- GaBNSb (P3m1, no. 156), +5.4% shear deformation between [112̄0] and [11̄00]: PET-OMat-S (machine-learned potential) ΔE vs. the undeformed cell 8.261 meV/atom, shear stress τ 3.172 GPa
- WZnO₄ (P2/c, no. 13), +3% shear deformation between [100] and [010]: PBE ΔE vs. the undeformed cell 0.554 meV/atom, shear stress τ 0.524 GPa
- AlInSc₃N₅ (R3m, no. 160), +1.2% isotropic strain within the (0001) plane: PET-OMat-S (machine-learned potential) ΔE vs. the undeformed cell 4.507 meV/atom, mean biaxial stress (tension positive) 5.270 GPa
- Cd2AsI (R-3m), +2% biaxial strain in the (10-10) plane, other dimensions held: PET-OMat-S (machine-learned potential) ΔE vs. the undeformed cell 5.583 meV/atom, mean biaxial stress (tension positive) 1.496 GPa
- GaInAsSb (R3m, no. 160), uniaxial strain ε = +0.75% along [112̄0]: LDA ΔE vs. the undeformed cell 0.331 meV/atom, uniaxial stress (tension positive) 0.556 GPa
- BaSrTi2O6 (Amm2), -1.5% uniaxial strain along [001]: PBEsol ΔE vs. the undeformed cell 2.083 meV/atom, uniaxial stress (tension positive) -3.444 GPa
- In6As5Sb (Pm), +4.5% shear strain between [010] and [100]: PET-MAD-S 1.6 (machine-learned potential) ΔE vs. the undeformed cell 4.843 meV/atom, shear stress τ 1.196 GPa
- pyrochlore Ti₂La₂O₇, +3% biaxial strain in (110), no Poisson relaxation: PBEsol ΔE vs. the undeformed cell 28.01 meV/atom, mean biaxial stress (tension positive) 11.33 GPa
- FeSi-type CrSi, +1.5% axial strain along [111] at fixed cross-section: CHGNet 0.3.0 (machine-learned potential) ΔE vs. the undeformed cell 1.645 meV/atom, uniaxial stress (tension positive) 2.643 GPa
- HfZrNb2O8 (Pmm2), +1% biaxial strain in the (001) plane, other dimensions held: PET-MAD-S 1.6 (machine-learned potential) ΔE vs. the undeformed cell 4.064 meV/atom, mean biaxial stress (tension positive) 5.952 GPa
- ordered Sc₀.₅Al₀.₅N (R3̄m, no. 166), -0.5% isotropic strain within the (101̄0) plane: PBE (remark: doubtful: it includes the strain energy of another functional's geometry) ΔE vs. the undeformed cell 3.738 meV/atom
- Hf₃CN₂ (P3̄m1, no. 164), uniaxial strain ε = -2% along [0001]: PET-OMat-S (machine-learned potential) ΔE vs. the undeformed cell 5.335 meV/atom, uniaxial stress (tension positive) -7.112 GPa
- Bi₂MnSr (I4̄m2, no. 119), uniaxial strain ε = +0.75% along [110]: MACE-MPA-0 (machine-learned potential) ΔE vs. the undeformed cell 0.242 meV/atom, uniaxial stress (tension positive) 0.344 GPa
- WSSe, 2D form, +1.5% in-plane biaxial strain: PBE ΔE vs. the undeformed cell 6.624 meV/atom, avg. in-plane σ_2D (tension > 0) 2.281 N/m
- Zr₂MgO₅ (Cmcm, no. 63), -1.5% isotropic strain within the (001) plane: PBEsol ΔE vs. the undeformed cell 6.840 meV/atom, mean biaxial stress (tension positive) -5.348 GPa
- ordered In₀.₅Ga₀.₅Se (P3m1, no. 156), +3% axial strain along [112̄0] at fixed cross-section: PET-MAD-S 1.6+D3(BJ) (machine-learned potential) ΔE vs. the undeformed cell 5.516 meV/atom, uniaxial stress (tension positive) 2.172 GPa
- B3PAs2 (Imm2), +0.8% biaxial strain in the (100) plane: rev-vdW-DF2 ΔE vs. the undeformed cell 1.880 meV/atom, mean biaxial stress (tension positive) 2.818 GPa
- GeSi5N8 (Pm), +0.75% biaxial strain in the (001) plane: MACE-MPA-0+D3(BJ) (machine-learned potential) ΔE vs. the undeformed cell 1.641 meV/atom, mean biaxial stress (tension positive) 3.232 GPa
- Cd2SSe (P3m1), +1.5% uniaxial strain along [0001]: PBEsol ΔE vs. the undeformed cell 1.103 meV/atom, uniaxial stress (tension positive) 0.977 GPa
- ordered Ga₀.₅Al₀.₅Sb (R3m, no. 160), +3.38% shear deformation between [11̄00] and [112̄0]: PW91 ΔE vs. the undeformed cell 3.344 meV/atom, shear stress τ 1.052 GPa
- cubic ZrBaO₃ (Pm3̄m, no. 221), uniaxial strain ε = +1% along [111]: LDA ΔE vs. the undeformed cell 1.059 meV/atom, uniaxial stress (tension positive) 2.333 GPa
- FeMnCs₂S₄ (Imm2, no. 44), -1% isotropic strain within the (001) plane: PET-OMat-S (machine-learned potential) (remark: not the ground state) ΔE vs. the undeformed cell 0.513 meV/atom, mean biaxial stress (tension positive) -0.290 GPa
- 2H-WSe2 (P63/mmc), -1.5% biaxial strain in the (0001) plane: PBE+D3(BJ) ΔE vs. the undeformed cell 6.855 meV/atom, mean biaxial stress (tension positive) -3.712 GPa
- VTiO₄ (P2₁/c, no. 14), -0.5% isotropic strain within the (001) plane: PET-OMat-S (machine-learned potential) ΔE vs. the undeformed cell 0.642 meV/atom, mean biaxial stress (tension positive) -1.897 GPa
- In₃P₂Sb (P3m1, no. 156), +1% isotropic strain within the (0001) plane: PBEsol ΔE vs. the undeformed cell 1.613 meV/atom, mean biaxial stress (tension positive) 1.119 GPa
- PbZnPdRu (P4mm, no. 99), +0.8% isotropic strain within the (001) plane: PET-MAD-S 1.6 (machine-learned potential) ΔE vs. the undeformed cell 1.389 meV/atom, mean biaxial stress (tension positive) 1.720 GPa
- ordered Ge₀.₅Si₀.₅O₂ (P2₁, no. 4), uniaxial strain ε = -3% along [100]: SevenNet-l3i5 (machine-learned potential) ΔE vs. the undeformed cell 2.319 meV/atom, uniaxial stress (tension positive) -1.606 GPa
- PtRhW₆ (P4/mmm, no. 123), +2% biaxial strain in (001), no Poisson relaxation: MACE-MPA-0 (machine-learned potential) ΔE vs. the undeformed cell 20.95 meV/atom, mean biaxial stress (tension positive) 10.11 GPa
- rhombohedral Bi, +4.5% shear deformation between [0001] and [112̄0]: PBE ΔE vs. the undeformed cell 1.940 meV/atom, shear stress τ 0.427 GPa
- SrSi₆N₈ (Imm2, no. 44), +4.5% shear deformation between [001] and [100]: PET-OMat-S (machine-learned potential) ΔE vs. the undeformed cell 9.114 meV/atom, shear stress τ 5.168 GPa
- InSbSeTe₂ (R3m, no. 160), -1.5% isotropic strain within the (0001) plane: PET-MAD-S 1.6+D3(BJ) (machine-learned potential) ΔE vs. the undeformed cell 3.544 meV/atom, mean biaxial stress (tension positive) -1.217 GPa
- zinc-blende SiGe (F-43m), +1% biaxial strain in the (001) plane: Tersoff (force field) ΔE vs. the undeformed cell 2.000 meV/atom, mean biaxial stress (tension positive) 1.490 GPa